According to LDA, a neutral Si monovacancy (V(Si)) (site 1 of 2) in orthorhombic TiSi3C4 in Amm2 (relative to the pure elements, supercell of 64 atoms) (remark: doubtful: it includes the strain energy of another functional's geometry) has a defect formation energy of 4.68 eV.